Formula; Case; Theory; Remark; Result
perovskite-phase BaZrO3 with 2 niobium substituted for zirconium and 1 barium vacancy for every 8 formula units; lowest-energy arrangement identified, zero stress, space group R-3m; r2SCAN+rVV10; not checked against measurements; largest displacement of O from its ideal site 0.12 Å
8-formula-unit perovskite SrZrO3 cell containing 1 Y in place of Zr and 1 H on interstitial sites; most favorable arrangement found, P1 symmetry, no external stress; r2SCAN+rVV10; not checked against measurements; "largest displacement of O from its ideal site 0.81 Å; mean bond length of H 0.991 Å; shortest bond of H 0.991 Å; effective coordination number of H 1"